{"formula": "bare cubic TaN(100)", "case": "recoil ejection of Ta from the surface, one trajectory with 9.477 eV imparted along the outward normal to Ta lying 0.35 Å below the uppermost atom and held to the surface by 5 Ta-N bonds, 0.77 nm² surface cell at 0 K", "xc": "r2SCAN molecular dynamics", "maximum restoring force F_max on Ta [eV/Å]": 4.65, "height of the Ta atom above its initial position when the force peaks [Å]": 1.62, "polar ejection angle θ as the Ta clears the surface [°]": 8, "lateral kinetic energy of the Ta atom as it clears the surface [eV]": 0.01, "kinetic energy in the slab upon escape of the tantalum atom [eV]": 0.72, "maximum atomic displacement in the slab as the Ta atom clears the surface [Å]": 0.18}